HCO adsorbed on the Mo(321) surface precovered with 2.7 × 10^14 CH2CHCH2/cm², 1.11 nm² cell / rev-vdW-DF2 / minimum adsorbate–surface C–Mo distance: 2.13 angstrom / minimum adsorbate–surface O–Mo distance: 2.08 angstrom / C–H bond distance in the adsorbate: 1.11 angstrom / C–O bond distance in the adsorbate: 1.39 angstrom